First-principles data

formula  space group  system  functional  remark  result
cadmium telluride  F-43m, #216  (111) ESF  PBEsol on r2SCAN geometries  -  step in an electron's potential energy across the fault (going towards the cation face) 0.009 eV
an isolated pair of neutral Cl and Co atoms  -  lowest electronic state found, head-on collision, by centre-of-mass energy  scalar-relativistic MP2  not checked against measurements  distance of closest approach (at 1000 eV) 0.4785 Å; distance of closest approach (at 3000 eV) 0.3215 Å
a-SiO2/a-InGaZnO4 interface with a nearby oxygen vacancy  -  within non-crystalline InGaZnO4, 1.2 Å from interface no. 2  HISS  one site in one model; a metastable level in HSE06; the glass itself may hold the carrier; includes a wider rearrangement of the stack; a lower structure may be missing; the same calculation in HSE06 missed its lab check  transition level above valence band of amorphous InGaZnO4 (+2/+1) 3.08 eV
reactant complex of the gas-phase reaction Si(CH3)3(NHSi(CH3)3) + SiH3OH → Si(CH3)3(OSiH3) + Si(CH3)3(NH2)  -  singlet; second reactant: a molecular model of a lone silanol, in its smallest model; surface modeled: silica  ωB97X-D3(BJ)  -  Si-N distance (bond that the reaction breaks) 1.76 Å; Si-N Mayer bond order (bond that the reaction breaks) 0.98; H-O distance (bond that the reaction breaks) 0.98 Å; H-O Mayer bond order (bond that the reaction breaks) 0.87; Si-O distance (bond that the reaction forms) 3.67 Å; Si-O Mayer bond order (bond that the reaction forms) 0.02